| Formula | System | Theory | Remark | Result |
|---|---|---|---|---|
| a-SiO2 at a surface coverage of 4.1 OH/nm² | reaction O-H* + SiMe2Cl2 → O-SiMe2Cl* + HCl (first ligand exchange), 1.45 nm² cell | rev-vdW-DF2//r2SCAN+rVV10 | not checked against measurements; one patch of a glass that a learned potential made | adsorption energy before reaction (negative if bound) -0.79 eV; reaction energy (from the separated reactants to the separated products) -0.31 eV; reaction energy (from the separated reactants to the separated products, at the best site found) -0.57 eV; reaction energy (from the separated reactants to the adsorbed products, before desorption) -0.60 eV; desorption energy of the gaseous product 0.30 eV |
| otherwise H-terminated Ge(001)-(2×1) | reaction In(CH3)3(g) → In(CH3)2* + CH3* (dissociative adsorption) at the two atoms of one dimer (bare Ge and bare Ge), 2.56 nm² cell | r2SCAN+rVV10 | not checked against measurements | adsorption energy before reaction (negative if bound) -0.83 eV; reaction energy (from the separated reactants to the product) -2.53 eV |